r2SCAN on HSE06 geometries predicts that Mg at the Al position paired with La at the Al position in α-alumina [R-3c] (charge 0, spin 1/2, about C1 symmetry, nucleus: Al with 6 O at 1.79 to 2.00 Å, 1.97 Å from the atom with the most spin) has a ²⁷Al quadrupolar coupling constant of 4.26 MHz and a net spin within the atom's Voronoi cell of -0.007 electrons.